HSE06 on r2SCAN+rVV10 geometries run on a free-standing (010) film of 4 cation layers cut from monoclinic (P21/c) ZrO2, bare (remark: not checked against measurements; the film left that phase as it relaxed, and what it became depends on the search; the k-mesh can miss a band edge) finished: IP (average of both sides) = 9.07 eV, mean of the top- and bottom-surface EAs = 3.70 eV, calculated electronic band gap (counting any surface states) = 5.38 eV
one-shot HSE06 on r2SCAN+rVV10 orbitals and geometries run on unsupported 6-cation-layer (001) slab cleaved from ferroelectric o-Hf0.5Zr0.5O2 (Pca21), polar axis c, Hf and Zr in alternate planes, with 1 × (3 O replaced by 2 N) on each face per 26 Å² cell, faces named by its polarization as cut (remark: not checked against measurements; the film left that phase as it relaxed, and what it became depends on the search; the k-mesh can miss a band edge) finished: ionisation energy EI on the P+ side = 7.27 eV, ionization energy of the negative polar surface = 7.05 eV, electron affinity (EA) on the face with positive polarisation charge = 2.90 eV, Eea (negatively polarised face) = 2.68 eV, calculated electronic band gap (counting any surface states) = 4.37 eV
one-shot HSE06 on r2SCAN+rVV10 orbitals and geometries run on unsupported (110) nanosheet comprising 4 cationic layers of orthorhombic Pbcn-HfO2, reference cell for hkl: 4.9 × 5.7 × 5.2 Å, adsorbate loading per face: 3 H2O per 39 Å² (remark: not checked against measurements; some molecules are loosely bound and turn easily; sensitive to the arrangement of H; the k-mesh can miss a band edge) finished: IP (average of both sides) = 8.23 eV, mean of the top- and bottom-surface EAs = 1.48 eV, calculated electronic band gap (counting any surface states) = 6.76 eV